Computed values

We ran r2SCAN on Mg impurity at the Σ9 (221)[1-10] symmetric tilt grain boundary in body-centered cubic Mo (substituting for Mo 0.8 Å from the boundary plane, one solute atom per 0.89 nm²) (remark: this method missed its lab check) and found that its E_seg relative to a substitutional site in bulk Mo (negative if bound) is -0.12 eV.